Simulation summary

C₁₇H₁₅N₃O₃ (Cc, monoclinic)
functional: r2SCAN+rVV10
E_hull: 305 meV per atom
cohesive energy of the solid: 5.04 eV atom⁻¹
crystallographic density Dx: 1.48 g cm⁻³